* beta-trisilicon tetranitride, S_N center, N site with 3 Si ligands, mean bond length 1.74 Å, net spin moment 0 μB when the charge is -1 and 1 μB when it is -2, metastable geometry at charge -1: hybrid DFT (HSE06) (remark: it has rearranged away from the named sites; one charge is never the lowest (negative U); from an extrapolated curve; such barriers missed their lab check, and real ones can be far lower) classical activation energy for electron capture at charge -1, from the CC diagram 0.01 eV